At the r2SCAN+rVV10 level, orthorhombic BiCdSrK2Sb (Pmc21, #26) shows a conduction-band effective mass of 0.09 m0.
At the DFT (r2SCAN) level, monoclinic Pt2Pd5 (C2/m, #12) shows a N(E_F) including spin-orbit coupling of 1.63 per eV per atom.
At the DFT (r2SCAN) level, tetragonal Au2AgV (P4/mmm, #123) shows a net magnetization of 0.00 μB per atom.
According to DFT (r2SCAN), orthorhombic Ga9Pd2Mg3 (Immm, #71) has a real part of the dielectric function at 633 nm of -12 and a dielectric loss factor ε″ at 633 nm wavelength of 35.
At the r2SCAN+U level, trigonal Pu2AgTl3O9 (P-3m1, #164) shows an average QTAIM atomic volume of Tl of 25.2 Å^3, an average QTAIM atomic volume of Ag of 16.6 Å^3, an average QTAIM atomic volume of Pu of 13.1 Å^3 and an average QTAIM atomic volume of O of 13.3 Å^3.
At the DFT (r2SCAN) level, monoclinic PuPaLi2Se4 (P2/m, #10) shows an occupation n_6d per Pa atom of 2.4, an occupation n_5f per Pa atom of 1.9, an occupied Pa 5f band center relative to the Fermi level of -1.06 eV, an occupation n_6d per Pu atom of 2.0, an occupation n_5f per Pu atom of 5.5 and an occupied Pu 5f band center relative to the Fermi level of -0.96 eV.
At the DFT (r2SCAN) level, triclinic CsCl2N2O6 (P-1, #2) shows a net magnetization of 0.09 μB per atom.
At the DFT (r2SCAN) level, orthorhombic RhNiLa (Imma, #74) shows a R(450 nm) of 52 %, a R(550 nm) of 52 %, a R(633 nm) of 58 % and a R(650 nm) of 59 %.
According to DFT (r2SCAN), tetragonal NiCo2Fe (I-4m2, #119) has an average QTAIM atomic volume of Fe of 10.4 Å^3, an average QTAIM atomic volume of Co of 11.0 Å^3 and an average QTAIM atomic volume of Ni of 11.3 Å^3.
At the hybrid DFT (HSE06) level, rhombohedral MnAg2Cs2Br6 (R-3m, #166) shows a computed direct band gap of 2.80 eV.
According to DFT (r2SCAN), tetragonal In3PdBa (I4mm, #107) has a real part of the dielectric function at 633 nm of -11 and a dielectric loss factor ε″ at 633 nm wavelength of 12.
According to DFT (r2SCAN), monoclinic Zr5N2 (C2/c, #15) has an average Bader charge of Zr of 0.79 e and an average Bader charge of N of -1.98 e.